First-principles data

gaseous TaO2H, name: hydridodioxotantalum | ωB97M-V//ωB97X-D3(BJ) | proportion of Ta 5d character in the extra electron's orbital in the optimised anion structure: 44 % | proportion of Ta 6s character in the extra electron's orbital in the optimised anion structure: 32 % | proportion of O 2p character in the extra electron's orbital in the optimised anion structure: 5 % | portion of the geometry-optimised anion's extra-electron orbital falling outside the shells occupied in the free atoms: 15 % | RMS orbital radius of the additional electron in the relaxed negative ion: 1.7 Å
gaseous TaFCl3, name: trichlorofluorotantalum | ωB97M-V//ωB97X-D3(BJ) (remark: spin-contaminated) | proportion of Ta 5d character in the extra electron's orbital in the optimised anion structure: 71 % | proportion of Ta 6s character in the extra electron's orbital in the optimised anion structure: 26 % | RMS orbital radius of the additional electron in the relaxed negative ion: 1.6 Å